According to rev-vdW-DF2, the elementary step BCl(ads) + H(ads) → HCl(ads) + B(ads) on Rh(111) has a TS B···Cl distance (bond cleavage) of 2.18 Å, a length of the forming Cl-H bond in the transition state of 1.39 Å, a ν_imag of the transition state (magnitude, slab frozen) of 187 1/cm, a net QTAIM charge on the adsorbate in the transition state of 0.43 e and a ZPE correction to the forward barrier of -0.04 eV.